DFT results

2H-AlCuO2 (P63/mmc, #194), 3 GPa / PBE / computed VBM–CBM gap: 1.83 eV